According to binary-encounter-Bethe (BEB) theory on Hartree-Fock orbitals with an ωB97M-V threshold, gaseous LaCl3 (name: lanthanum trichloride) (remark: not checked against measurements; Hartree-Fock's electronic state may differ from DFT's) has a 12 eV total electron ionisation (EI) cross-section of 0.159 Å², a 15 eV total electron ionisation (EI) cross-section of 2.35 Å², a 20 eV total electron ionisation (EI) cross-section of 6.06 Å², a 30 eV total electron ionisation (EI) cross-section of 10.3 Å², a 50 eV total electron ionisation (EI) cross-section of 13.8 Å² and a 70 eV total electron ionisation (EI) cross-section of 14.4 Å².

At the RPBE ΔSCF on r2SCAN+rVV10 geometries level, an O atom (bonded to H, and to Ti of the surface) of intact adsorbed OH on TiN(111), with a full layer of O in the places of the next N, and H on one O in three (coverage 1.08 per nm²) (remark: not checked against measurements; an idealized termination; at best metastable, as a reacted form is lower; a bond of the surface opens) shows a shift in O 1s core ionisation energy (binding energy plus adsorbate-free surface work function) relative to oxygen attached to 2 H in H₂O gas of -4.31 eV.

According to r2SCAN+rVV10, one Ne atom in a-SiO₂ (in the ring of 9 Si and 9 O forming one cell's limiting constriction, whose centre lies 2.62 Å from the nearest atom of the undistorted network, shortest contact 2.69 Å for Ne···O) (remark: not checked against measurements; a learned potential made the glass) has a permeation activation energy E_P (maximum along the most favorable pathway through the glass, measured from the free gas) of -0.05 eV, a migration barrier from the lowest-energy site to the highest saddle point on the most favorable path through the glass of 0.09 eV and a ZPE-corrected minus uncorrected permeation barrier of 0.01 eV.

According to HISS, O-site F in amorphous Ga-Zn mixed oxide ([Ga]:[Zn] = 1:5) (oxygen site, original nearest neighbors: Ga 1.81 Å, Zn 1.86 Å, Zn 1.92 Å) (remark: a learned potential made the glass; not checked against measurements; one site in one model; the ion has left its site, so it's more like an interstitial near a neutral vacancy) has a (+/-) charge transition level below the CBM of -0.10 eV.

According to r²SCAN, an O atom (bonded to 1 In and 2 Zn; 3.49 Å from the defect) at an O vacancy (charge 0; the missing O was bonded to 1 In and 2 Zn; nearest metals In at 2.0 Å, Zn at 2.2 Å, Zn at 2.6 Å, Ga at 3.1 Å and Ga at 3.3 Å) in low-density a-InGaZnO₄ (ρ = 4.75 g/cm³) (remark: such values missed their lab check; a learned potential made the glass; includes a lasting rearrangement of the glass) has a nuclear quadrupole coupling constant C_Q of ¹⁷O of 6.09 MHz and an EFG tensor asymmetry of 0.10.

At the optB86b-vdW on r2SCAN geometries level, Au migration by the interstitial mechanism in Ta2N (P-31m) (remark: not checked against measurements) shows a barrier to migration parallel to the (001) plane of 1.39 eV, an E_m (3D) of 2.58 eV and a formation energy of the highest transition state for Au migration, referenced to bulk Au of 8.47 eV.

According to optB88-vdW//rev-vdW-DF2, the reaction AlBrI2* → AlI2* + Br* on Al-terminated γ-TiAl(110) (remark: this method puts whole depositions too far uphill) has a reaction energy for separately adsorbed reactants and products of 0.02 eV.

At the PBEsol on rescaled r2SCAN geometries (VASP) level, the K interstitial at an extrinsic (111) SF in Si (silicon) (#227) (in the q = +1 charge state) (remark: not checked against measurements) shows a segregation energy at the most favorable site in or next to the fault (negative if bound) of -1.476 eV.

According to binary-encounter-Bethe (BEB) theory on Hartree-Fock orbitals with an ωB97M-V threshold, gaseous ZnMe2(PH3) (name: dimethyl(phosphine)zinc) (remark: not checked against measurements) has a 70 eV total electron ionisation (EI) cross-section of 13.9 Å², a 100 eV total electron ionisation (EI) cross-section of 13.4 Å², a 200 eV total electron ionisation (EI) cross-section of 10.7 Å², a 500 eV total electron ionisation (EI) cross-section of 6.42 Å² and a 1000 eV total electron ionisation (EI) cross-section of 3.98 Å².

At the ωB97X-D3(BJ) level, gaseous Al(iBu)Cl2⁺ (doublet, cation of: dichloro(isobutyl)aluminium) shows an energy of zero-point vibrations of 3.355 eV.

According to transition-state theory on r2SCAN+rVV10, the reaction Si-C + H2 → Si-H + H-C of one molecule with one Si-C bond in organosilicate glass (SiCOH) with 25% of the bridging O atoms replaced by CH₂ (Si₃₂C₁₆O₄₈H₃₂ supercell) (for one representative 1.86 Å Si–C bond, attacked Si coordinated by 2 O and 2 C, leaving C by 2 H and 2 Si, at 107°, 110° and 115° to the breaking bond) (remark: not checked against measurements; the glass is a bond-switching model; other bonds change too; no tunnelling or back reaction) has a log₁₀(k_0/s⁻¹) at 900 °C, with the zero-point term absorbed into the prefactor k_0 of 10.8.

At the r2SCAN+rVV10 level, a free-standing (110)-cut membrane of rutile-structured SnO₂ (P42/mnm) comprising 3 cationic layers (clean surface) (remark: not checked against measurements) shows a surface excess stress parallel to the cell edge of length 3.20 Å (positive values indicate tension) of 2.70 N/m, a diagonal component of the surface stress tensor perpendicular to the 3.20 Å lattice vector (tension taken as positive) of -1.58 N/m and a magnitude of the surface stress f_xy (x along the 3.20 Å cell edge) of 0.00 N/m.

At the RPBE//r2SCAN+rVV10 level, the reaction Sc* + 3 F* + 3 Sn(acac)2(g) → Sc vacancy + Sc(acac)3(g) + 3 SnF(acac)(g) at a top Sc atom (originally bonded to 6 F) on ScF3(100) at its sixfold site (1.62 nm² cell) (remark: r2SCAN+rVV10 missed its lab check on which materials etch; includes a rearrangement of the surface; the vacancy's form may be peculiar to r2SCAN+rVV10) shows an overall reaction energy per removed atom of 2.11 eV.

At the B2GP-PLYP-D3(BJ)//ωB97X-D3(BJ) level, the gas-phase dissociative ionization e⁻ + ZnPh → Zn⁺ + Ph + 2 e⁻ (remark: not checked against measurements) shows an E_th (thermochemical, 0 K) of 10.40 eV.

At the ωB97M-V/C-PCM//B3LYP-D4 with no outer waters level, the aqueous equilibrium [Zn(H2O)6]²⁺ + N2H4 ⇌ [Zn(N2H4)(H2O)5]²⁺ + H2O (ligand, in any protonation state: hydrazine) (remark: the same calculation in ωB97M-V/SMD missed its lab check) shows a log₁₀ K_bind (25 °C) of 3.6.

At the r2SCAN+rVV10 level, a single Pb adatom on suspended graphene with a six-atom vacancy formed by removing one hexagonal ring (at the saddle point for penetration through the sheet) shows an out-of-plane distance from the centre plane of the sheet of 0.00 Å, an electrons lost by Pb according to Bader charge analysis of 0.98 e, a Pb magnetic moment (Hirshfeld) of 0.00 μ_B, a net magnetic moment (spin) of 0 μ_B, a nearest-neighbour Pb–C distance of 2.35 Å and an E_def of the sheet of 0.16 eV.